| Formula | Symmetry | Case | expt. | Method | Remark | Result |
|---|---|---|---|---|---|---|
| PdNb₂Te₆ | No. 12 | - | - | PET-OMat-S (machine-learned potential) | doubtful: it includes the strain energy of another functional's geometry | formation energy per atom -0.42 eV/atom |
| Hf3S3Se2Te | R3 | sheet, 2 layers | - | rVV10 | - | cleavage energy Ecl 0.38 J m⁻² |
| MgLu₂TiO₆ | No. 14 | (010) slab, 5.5 Å thin film | - | HSE03 | - | EA 2.18 eV |
| NbCo₂Cu | No. 225 | (110) slab, 6.1 Å thin film | - | r²SCAN | - | work function φ 4.65 eV |
| Mo₄ReS₉Te | No. 8 | - | - | SCAN+rVV10 | - | net spin moment 0.03 μ_B/atom |
| SrLaAgSe3 | P21/m | (001) surface, 9.7 Å film | - | mBEEF | - | EA 3.35 eV |
| Sc2InS | - | (11-20) film, about 9 Å thick (on the ordered crystal's own axes), with O for the outermost S | - | GGA-PBEsol | - | work function φ 2.93 eV |
| InGa₂Al₂Sb₅ | No. 8 | Mg substitutional on Ga (MgGa) (site 1 of 2), site fraction 1/6 | - | MACE-MPA-0 (machine-learned potential) | - | ΔE_sub -0.10 eV |
| Sc₂BiO | No. 129 | - | - | LDA | - | density of states within about 0.2 eV of the Fermi energy 0.465 states/eV per atom |
| barium nickel vanadate (BaNi₂V₂O₈) | No. 148 | S substitutional on O (S_O) (site 2 of 2), site fraction 1/32 | - | HSE06 | - | lattice parameter along the a axis 5.037 Å; unit-cell parameter c 23.49 Å; avg. dopant–NN distance 2.166 Å; change in cell volume per atom 3.272 % |
| Fe3GaSi2 | P6/mmm | neutral Ga-on-Si antisite, 36-atom cell | - | GGA-PBEsol | - | density of states within about 0.4 eV of the Fermi energy 0.597 states/eV per atom; near-EF spin polarization -51.77 %; total spin magnetic moment of the cell 24.83 μ_B; largest local spin magnetic moment μ_spin 1.486 μ_B |
| Pb₆Se₅Te | No. 12 | (010) slab, 19.6 Å thin film | - | r²SCAN | - | avg. NN distance rNN 2.968 Å; film thickness (nucleus to nucleus) 17.58 Å; closest atom–atom distance 2.873 Å |
| HfTeHI | No. 160 | two-dimensional crystal, 1 layer thick | - | rVV10 | doubtful | EA 2.75 eV |
| KVCl₆ | No. 216 | neutral vacancy on the Cl sublattice (v_Cl), 32-atom supercell, referenced to the pure elements | - | MACE-MPA-0+D3(BJ) (machine-learned potential) | - | defect formation energy 0.68 eV |
| CuSbSe | Pmn21 | (100) surface, 5.7 Å film | - | GGA-PBEsol | - | specific surface energy 0.47 J m⁻² |
| LaIr₄B₄ | No. 86 | (001) slab, 4.0 Å thin film | - | r²SCAN+SOC | - | work function φ 4.56 eV |
| Ga₂SSeTe | No. 8 | Cl substitutional on S (ClS), site fraction 1/6 | - | HSE06 | - | ΔE_sub 1.14 eV |
| Mn2Co21B6 | Fm-3m | Al substituting for B, 1 in 6 | - | r²SCAN+rVV10 | - | density of states within about 0.4 eV of the Fermi energy 0.893 states/eV per atom; near-EF spin polarization -54.23 %; total spin magnetic moment of the cell 37.46 μ_B; largest local spin magnetic moment μ_spin 3.555 μ_B |
| PtPdNi₃ | No. 12 | neutral antisite Pd on the Ni sublattice (PdNi) (next to 10 Ni and 2 Pt), 30-atom supercell, referenced to the pure elements | - | AM05 | doubtful: it includes the strain energy of another functional's geometry | defect formation energy 0.00 eV |
| Ag₂In₂SiSe₆ | No. 9 | Ga substitutional on In (GaIn) (site 1 of 2), site fraction 1/8 | undoped Ag2In2SiSe6 (Cc): optical gap = 1.68 eV (single crystal, 300 K, at fixed absorption level 300 cm-1, optical transmission) | DD-PBE0 | - | calculated max. energy gap near EF 1.419 eV; calculated HOMO-LUMO gap 1.419 eV |
| Hf2TiO6 | P42/mnm | - | - | rev-vdW-DF2 | - | calculated max. energy gap near EF 2.618 eV; calculated HOMO-LUMO gap 2.618 eV |
| cobalt sulfarsenide (CoAsS) | No. 31 | Se substitutional on S (SeS), site fraction 1/8 | - | LDA | - | density of states within about 0.4 eV of the Fermi energy 0.186 states/eV per atom |
| Mn4AlSnC2 | P-6m2 | - | - | r²SCAN | not the ground state; doubtful | formation energy per atom -0.07 eV/atom |
| Zr₃GaC₂ | No. 194 | neutral antisite Zr on the Ga sublattice (ZrGa), simulation box of 36 atoms | - | r²SCAN | - | average outward breathing displacement of the defect's nearest neighbours 0.018 Å; largest host-atom relaxation distance 0.054 Å |